amorphous Ti₀.₃₃Si₀.₆₇ contact on Si (sample 1) with S in place of the Si atom at site 12 in the film (adjacent to 4 Ti and 4 Si) | a tunnelling model on HSE06+SOC | log10 of the specific contact resistivity in Ω·cm²: -8.82
In for Si in plane 2 (site 4, with 2 Ti and 4 Si as neighbours) at a contact of amorphous Ti0.50Si0.50 on Si, sample 3 | a tunnelling model on r2SCAN (VASP, relaxed, spin orbit: False) | log10 of the specific contact resistivity in Ω·cm²: -8.61
silicon contacted by amorphous Ti₀.₅₀Si₀.₅₀ (sample 9) with B in place of Si at site 4 of plane 4 (4 neighboring Si atoms) | a tunnelling model on HSE06+SOC | log10 of the specific contact resistivity in Ω·cm²: -8.94
As for Si in plane 4 (site 1, with 4 Si as neighbours) at a contact of amorphous Ti0.50Si0.50 on Si, sample 6 | a tunnelling model on r2SCAN (VASP, unrelaxed) | log10 of the specific contact resistivity in Ω·cm²: -9.57
Sb for Si in plane 4 (site 1, with 4 Si as neighbours) at a contact of amorphous Ti0.50Si0.50 on Si, sample 14 | a tunnelling model on HSE06+SOC | log10 of the specific contact resistivity in Ω·cm²: -9.45